At the r²SCAN level, Ni<sub>6</sub>AlTe<sub>2</sub> in I4mm, #107 shows a shear modulus μ of 54 GPa and a Young modulus of 141 GPa. At the r²SCAN level, SrZnSb<sub>2</sub> in Pnma, #62 shows a shear modulus μ of 24 GPa and a Young modulus of 61 GPa.